Computed values

Formula & Space group & System & Functional & Longest Hf–neighbour distance in the first coordination sphere [Å] & ΔV/V [%] \\
\hline
monoclinic hafnium(IV) oxide & P2$_1$/c & at 2 GPa & DFT (r2SCAN) & 2.226 & -1.018 \\